monoclinic hafnium dioxide (P21/c, monoclinic), Ta_Hf-Sr_Hf complex, charge -2, spin 1/2, about C1 symmetry, nucleus: O with 1 Ta at 2.04 Å and 2 Hf at 2.06 to 2.12 Å, 2.04 Å from the atom with the most spin / r2SCAN on HSE06 geometries (remark: in a test radical the isotropic part was over 25% off the all-electron value) / isotropic hyperfine parameter a for ¹⁷O -0.52 MHz / electron–nuclear dipolar coupling constant T for ¹⁷O (A∥ = A_iso + 2T) -3.14 MHz